Within DFT (PBEsol), IrCo5 (Cm) is found to have a density of states N(E) averaged over approximately EF ± 0.4 eV of 1.119 states/eV per atom, a spin polarization around the Fermi energy of -20.59 % and a maximum spin magnetic moment on a single atom of 1.771 Bohr magnetons.